Computed values

formula  symmetry  case  method  result
monoclinic Pd-Cu-Sn compound Pd4Cu3Sn2  C2/m, no. 12  -  r2SCAN  cell volume per atom 15.0 Å3/atom
rhombohedral V2O3  -  lead at the vanadium position, 1 out of 16  HISS  net spin magnetic moment per cell 29 Bohr magnetons; highest spin moment of any atom 1.715 Bohr magnetons
LaInO3  P21/m  (010) surface, 6.1 Å film  r2SCAN+SOC  electron affinity 2.38 eV
monoclinic ordered Hg0.125Zn0.875S  Cm, no. 8  -  N12  calculated width of the largest electronic gap close to E_F 1.785 eV; calculated gap between the highest occupied and lowest unoccupied levels 1.785 eV